Computed values

Na2CaP2O7 (P-1), (011) surface, ending in Ca over 2 O, from the bulk band edges / r2SCAN / EA -0.1 eV
Gd2 Mo2 O7 (I41/a), (100)-oriented surface, half a layer of O termination above half a layer of GdMo, half a layer of O and GdMoO3, from the bulk band edges / r²SCAN+U / EA 3.3 eV
O5 Te2 (P21), (001)-oriented surface, O termination above Te, from the bulk band edges / HSE06 / EA 5.1 eV
B1 YN, (110)-oriented surface, half a layer of YN termination above YN, from the bulk band edges / r2SCAN / EA 2.8 eV
Pd3 Pt1 S4 (P42/m), (101)-oriented surface, Pd termination above 2 S, from the bulk band edges / r2SCAN / EA 5.4 eV
Co2Mn3O8 (Pmn21), (100) surface, ending in Mn (out of MnO) over O (out of MnO) and O, from the bulk band edges / r²SCAN+U / EA 4.2 eV
half-Heusler YPdSb, (100)-oriented surface, YSb termination above Pd, from the bulk band edges / HSE06 / EA 3.0 eV
BaS3 (P21212), (010) surface, ending in half a plane of S over S, from the bulk band edges / HSE06 / EA 4.3 eV
Mn3 O8 P2 (P21/c), (10-4)-oriented surface, O termination above O, from the bulk band edges / HSE06 / EA 2.9 eV
Ba2 O3 Sr1 (P-3m1), (10-11)-oriented surface, half a layer of Ba termination above O and Sr, from the bulk band edges / HSE06 / EA 0.0 eV
low-temperature monoclinic BaBiO3 (P21/c), (111)-oriented surface, 2 O termination above 2 O and O, from the bulk band edges / HSE06 / EA 4.3 eV
Ba1 S3 Te1 (Pnma), (011)-oriented surface, S termination above Ba, from the bulk band edges / r²SCAN+rVV10 / EA 2.9 eV